Calculations on the sublimation Co2(C8H17N2)4(s) → Co2(C8H17N2)4(g) (C8H17N2 has SMILES CC[N-]C(C)=NC(C)(C)C) (molecular solid, space group: P21/c, formula units per primitive cell: 4) with r2SCAN+rVV10//rev-vdW-DF2 (remark: the same calculation in rev-vdW-DF2 missed its lab check on differences between like compounds) yield a magnitude of the static lattice energy (vibrations neglected) of 196.5 kJ mol⁻¹ and a sublimation enthalpy at 298 K, estimated as the static lattice energy magnitude minus 2RT of 191.5 kJ mol⁻¹.
Calculations on bulk solid OsF₆ (orthorhombic molecular crystal, Pnma (No. 62), Z = 4) with r2SCAN+rVV10//rev-vdW-DF2 (remark: the same calculation in rev-vdW-DF2 missed its lab check on differences between like compounds; the crystal's electronic state is unsure; a free molecule's electronic state is unsure) yield a magnitude of the static lattice energy (vibrations neglected) of 56.7 kJ mol⁻¹ and a solid-to-gas enthalpy change at 298 K of 50.9 kJ mol⁻¹.
Calculations on solid Fe(C10H14N)2 (C10H14N has SMILES c1cc[c-](CN2CCCC2)c1) (molecular crystal, space group Pbcn, 4 formula units per primitive cell) with r2SCAN+rVV10//rev-vdW-DF2 (remark: the same calculation in rev-vdW-DF2 missed its lab check on differences between like compounds) yield a magnitude of the static lattice energy (vibrations neglected) of 161.3 kJ mol⁻¹ and a sublimation enthalpy at 298 K, estimated as the static lattice energy magnitude minus 2RT of 156.3 kJ mol⁻¹.
With r2SCAN-D4//rev-vdW-DF2, we obtain for solid Tb(diglyme)(hfac)3 (molecular crystal, space group Pna21, 4 formula units per primitive cell) (remark: the same calculation in rev-vdW-DF2 missed its lab check on differences between like compounds) a magnitude of the static lattice energy (vibrations neglected) of 142.0 kJ mol⁻¹, a sublimation enthalpy at 298 K, estimated as the static lattice energy magnitude minus 2RT of 137.1 kJ mol⁻¹ and a D4 term of the sublimation energy excluding zero-point and thermal effects of 81.3 kJ mol⁻¹.
Calculations on solid Mo(C6H8N)3 (C6H8N has SMILES Cc1ccc(C)[n-]1) (molecular crystal, space group P21/c, 8 formula units per primitive cell) with r2SCAN-D4//rev-vdW-DF2 (remark: the same calculation in rev-vdW-DF2 missed its lab check on differences between like compounds) yield a magnitude of the static lattice energy (vibrations neglected) of 115.7 kJ mol⁻¹, a sublimation enthalpy at 298 K, estimated as the static lattice energy magnitude minus 2RT of 110.8 kJ mol⁻¹ and a D4 term of the sublimation energy excluding zero-point and thermal effects of 72.8 kJ mol⁻¹.
With r2SCAN+rVV10//rev-vdW-DF2, we obtain for solid W(C8H10O2)(CO)3 (C8H10O2 has SMILES COc1cccc(OC)c1) (molecular crystal, space group Pnma, 8 formula units per primitive cell, hypothetical structure by analogy with the chromium compound) (remark: the same calculation in rev-vdW-DF2 missed its lab check on differences between like compounds) a magnitude of the static lattice energy (vibrations neglected) of 145.3 kJ mol⁻¹ and a sublimation enthalpy at 298 K, estimated as the static lattice energy magnitude minus 2RT of 140.3 kJ mol⁻¹.
With rev-vdW-DF2, we obtain for solid Fe(C8H18N)2 (C8H18N has SMILES CC(C)(C)[N-]C(C)(C)C) (crystal type: molecular, space group: P212121, formula units per primitive cell: 4) (remark: this method missed its lab check on differences between like compounds; this functional's sublimation energies depend on the pseudopotentials) a magnitude of the static lattice energy (vibrations neglected) of 112.9 kJ mol⁻¹, a sublimation enthalpy at 298 K, estimated as the static lattice energy magnitude minus 2RT of 108.0 kJ mol⁻¹ and a ΔE_relax (isolated molecule, crystal geometry → optimized geometry) of -1.3 kJ mol⁻¹.
With r2SCAN-D4//rev-vdW-DF2, we obtain for the sublimation Al2(C8H18As)2(Et)4(s) → Al2(C8H18As)2(Et)4(g) (C8H18As has SMILES CC(C)(C)[As-]C(C)(C)C) (molecular crystal, space group P2/c, 2 formula units per primitive cell, hypothetical packing copied from the In analogue) (remark: the same calculation in rev-vdW-DF2 missed its lab check on differences between like compounds) a magnitude of the static lattice energy (vibrations neglected) of 134.6 kJ mol⁻¹, a sublimation enthalpy at 298 K, estimated as the static lattice energy magnitude minus 2RT of 129.6 kJ mol⁻¹ and a D4 term of the sublimation energy excluding zero-point and thermal effects of 97.8 kJ mol⁻¹.
With rev-vdW-DF2, we obtain for the sublimation Ag3(C8H10F3N2)3(s) → Ag3(C8H10F3N2)3(g) (C8H10F3N2 has SMILES CC(C)(C)c1cc(C(F)(F)F)[n-]n1) (molecular crystal, P21/c, Z = 4 (primitive cell), ordered model of the disordered structure) (remark: this method missed its lab check on differences between like compounds; this functional's sublimation energies depend on the pseudopotentials) a magnitude of the static lattice energy (vibrations neglected) of 178.7 kJ mol⁻¹, a sublimation enthalpy at 298 K, estimated as the static lattice energy magnitude minus 2RT of 173.8 kJ mol⁻¹, an energy cost of breaking up the lattice into free molecules without geometry relaxation of 205.1 kJ mol⁻¹ and a ΔE_relax (isolated molecule, crystal geometry → optimized geometry) of -26.4 kJ mol⁻¹.
Calculations on the sublimation 1/4 Zn4(C4H10NO)4(Me)4(s) → ZnC5H13NO(g) (C4H10NO has SMILES CCN([O-])CC) (molecular solid, space group: P21/c, formula units per primitive cell: 4) with r2SCAN+rVV10//rev-vdW-DF2 (remark: the same calculation in rev-vdW-DF2 missed its lab check on differences between like compounds) yield a magnitude of the static lattice energy (vibrations neglected) of 161.3 kJ mol⁻¹ and a sublimation enthalpy at 298 K, estimated as the static lattice energy magnitude minus 2RT of 156.3 kJ mol⁻¹.
With r2SCAN+rVV10//rev-vdW-DF2, we obtain for solid Cr(C9H10O)(CO)3 (C9H10O has SMILES CC1COc2ccccc21) (molecular crystal, space group C2/c, 8 formula units per primitive cell) (remark: the same calculation in rev-vdW-DF2 missed its lab check on differences between like compounds) a magnitude of the static lattice energy (vibrations neglected) of 119.7 kJ mol⁻¹ and a sublimation enthalpy at 298 K, estimated as the static lattice energy magnitude minus 2RT of 114.8 kJ mol⁻¹.
Calculations on solid Al2(tBu)4(C2H5N2)(NH2) (C2H5N2 has SMILES C=N[N-]C) (molecular solid, space group: P21/c, formula units per primitive cell: 4) with r2SCAN+rVV10//rev-vdW-DF2 (remark: the same calculation in rev-vdW-DF2 missed its lab check on differences between like compounds) yield a magnitude of the static lattice energy (vibrations neglected) of 135.4 kJ mol⁻¹ and a sublimation enthalpy at 298 K, estimated as the static lattice energy magnitude minus 2RT of 130.4 kJ mol⁻¹.
Calculations on bulk solid Fe(C₇H₄F₆P)₂ (molecular solid, space group: C2/c, formula units per primitive cell: 2) with r2SCAN-D4//rev-vdW-DF2 (remark: the same calculation in rev-vdW-DF2 missed its lab check on differences between like compounds) yield a magnitude of the static lattice energy (vibrations neglected) of 106.5 kJ mol⁻¹, a solid-to-gas enthalpy change at 298 K of 101.7 kJ mol⁻¹ and a D4 term of the sublimation energy excluding zero-point and thermal effects of 69.2 kJ mol⁻¹.
Calculations on the sublimation 1/2 Fe2(C9H20N3)2(hmds)2(s) → FeC15H38N4Si2(g) (C9H20N3 has SMILES CCN(CC)C(=[N-])N(CC)CC) (molecular crystal, space group P-1, 2 formula units per primitive cell) with r2SCAN-D4//rev-vdW-DF2 (remark: the same calculation in rev-vdW-DF2 missed its lab check on differences between like compounds; the crystal's bond lengths may be wrong, to judge by measurements) yield a magnitude of the static lattice energy (vibrations neglected) of 234.2 kJ mol⁻¹ and a sublimation enthalpy at 298 K, estimated as the static lattice energy magnitude minus 2RT of 229.3 kJ mol⁻¹.